Simulation summary

formula	symmetry	case	experiment	method	remark	result
Y3Ir2CuAl3	P-62m	cell parameters taken from Y3Ni2CuAl3	-	DFT-r2SCAN	-	phonon-limited resistivity at 300 K 28.0 μΩ cm
CdZn2In2O6	R3m	-	-	Hartree-Fock	-	calculated smallest direct gap 10.24 eV
TlCdAsCl6	P312	cell parameters taken from TlCdSbCl6	-	DFT-PBEsol	-	lowest optical phonon at the zone centre (negative if imaginary) 20.37 cm⁻¹; mean electronic relative permittivity 3.835; long-wavelength refractive index (mean over directions) 1.958; birefringence (extraordinary less ordinary index) -0.115
LaAl3	Pm-3m	-	-	MS2	doubtful: it includes the strain energy of another functional's geometry	energy relative to the P63/mmc structure 144.9 meV/atom
TiO2(B)	C2/m	-	TiO2 (phase not stated): refractive index 2.49 (at 760 nm); TiO2 (rutile, P42/mnm): electronic permittivity 7.37 (weighted mean over directions)	DFT-PBEsol	-	lowest optical phonon at the zone centre (negative if imaginary) 120.0 cm⁻¹; mean electronic relative permittivity 6.075; long-wavelength refractive index (mean over directions) 2.465
BeMgZn2Te4	P-42m	-	-	PBEsol+U+D3(BJ)-ATM	-	mean electronic relative permittivity 7.656; long-wavelength refractive index (mean over directions) 2.767; birefringence (extraordinary less ordinary index) 0.000
Ti2Mo2C3	C2/m	-	-	AM05	-	density of states within about 0.2 eV of the Fermi level 0.363 states/eV per atom
SrMg3SnN4	Cm	-	-	DFT-r2SCAN	-	mean electron mass 0.21 m_e